Q: What does r2SCAN meta-GGA give for ZnMoN2 in P6_3/mmc (at 600 K)?
A: The lattice thermal conductivity κL in the a direction is 8.4 W/(m·K), the lattice thermal conductivity κl in the b direction is 8.4 W/(m·K) and the lattice thermal conductivity along the c axis is 3.0 W/(m·K).

Q: What does r2SCAN meta-GGA give for Cu6WSiS8 in P6_3mc (at 600 K)?
A: The phonon thermal conductivity is 2.5 W/(m·K), the lattice thermal conductivity without isotope scattering is 2.5 W/(m·K), the lattice thermal conductivity κL for 100 nm grains is 1.5 W/(m·K), the phonon thermal diffusivity is 1.1 mm²/s, the constant-volume heat capacity is 2.17 MJ/(m³ K) and the anharmonic phonon linewidth as a percentage of phonon frequency (weighted by heat capacity) is 5.4.

Q: What does r2SCAN meta-GGA give for Sr2YOsO6 in P2_1/c (at 600 K)?
A: The lattice thermal conductivity κL in the a direction is 1.9 W/(m·K), the lattice thermal conductivity κl in the b direction is 1.8 W/(m·K) and the lattice thermal conductivity along the c axis is 1.9 W/(m·K).

Q: What does r2SCAN+rVV10 give for KPrSiS4 in P2_1 (at 300 K)?
A: The phonon thermal conductivity is 0.93 W/(m·K), the lattice thermal conductivity without isotope scattering is 0.95 W/(m·K), the lattice thermal conductivity κL for 100 nm grains is 0.75 W/(m·K), the phonon thermal diffusivity is 0.64 mm²/s, the constant-volume heat capacity is 1.45 MJ/(m³ K) and the anharmonic phonon linewidth as a percentage of phonon frequency (weighted by heat capacity) is 3.2.

Task: estimate the r2SCAN+U result for MgFeScO4 in Imma (at 600 K).
Answer: lattice thermal conductivity κL in the a direction 10 W/(m·K), lattice thermal conductivity κl in the b direction 12 W/(m·K) and lattice thermal conductivity along the c axis 10 W/(m·K)

Q: What does r2SCAN meta-GGA give for BaMgTe2O7 in Ama2 (at 600 K)?
A: The lattice thermal conductivity κL in the a direction is 3.2 W/(m·K), the lattice thermal conductivity κl in the b direction is 1.1 W/(m·K) and the lattice thermal conductivity along the c axis is 2.3 W/(m·K).

Task: estimate the r2SCAN+rVV10 result for BaCaZnP2 in Cmc2_1 (at 300 K).
Answer: phonon thermal conductivity 2.6 W/(m·K), lattice thermal conductivity without isotope scattering 2.7 W/(m·K), lattice thermal conductivity κL for 100 nm grains 1.8 W/(m·K), phonon thermal diffusivity 1.8 mm²/s, constant-volume heat capacity 1.47 MJ/(m³ K) and anharmonic phonon linewidth as a percentage of phonon frequency (weighted by heat capacity) 1.8

Task: estimate the r2SCAN meta-GGA result for Ca3MoN4 in Pmn21 (at 600 K).
Answer: lattice thermal conductivity κL in the a direction 4.9 W/(m·K), lattice thermal conductivity κl in the b direction 3.6 W/(m·K) and lattice thermal conductivity along the c axis 6.5 W/(m·K)

Q: What does r2SCAN meta-GGA give for AgGeTeO6 in C2/c (at 600 K)?
A: The lattice thermal conductivity κL in the a direction is 5.7 W/(m·K), the lattice thermal conductivity κl in the b direction is 6.0 W/(m·K) and the lattice thermal conductivity along the c axis is 2.2 W/(m·K).

Task: estimate the r2SCAN meta-GGA result for BaPt4As6 in C2/c (at 300 K).
Answer: lattice thermal conductivity κL in the a direction 9.1 W/(m·K), lattice thermal conductivity κl in the b direction 9.8 W/(m·K) and lattice thermal conductivity along the c axis 8.3 W/(m·K)

Task: estimate the r2SCAN meta-GGA result for Tb3ONSe2 in C2/m (at 600 K).
Answer: phonon thermal conductivity 2.1 W/(m·K), lattice thermal conductivity without isotope scattering 2.1 W/(m·K), lattice thermal conductivity κL for 100 nm grains 1.7 W/(m·K), phonon thermal diffusivity 1.1 mm²/s, constant-volume heat capacity 1.91 MJ/(m³ K) and anharmonic phonon linewidth as a percentage of phonon frequency (weighted by heat capacity) 2.7

Q: What does r2SCAN meta-GGA give for AuScSnS3 in Cmcm (at 300 K)?
A: The lattice thermal conductivity κL in the a direction is 1.7 W/(m·K), the lattice thermal conductivity κl in the b direction is 0.61 W/(m·K) and the lattice thermal conductivity along the c axis is 2.2 W/(m·K).